Computed values

At the rev-vdW-DF2 level, the reaction Mo((CH3)3CN)2(CH3)Cl* + H* → Mo((CH3)3CN)2Cl* + CH4* on Mo(110) (remark: further bonds break past the saddle) shows a molybdenum-carbon distance in the activated complex (bond being broken) of 2.33 Å, a d_TS(C-H), forming bond of 1.44 Å, a TS imaginary mode frequency with a frozen slab (absolute value) of 891 cm-1, a transition-state net Bader charge of the adsorbate of -2.04 e and a zero-point energy contribution to the forward activation barrier of 0.03 eV.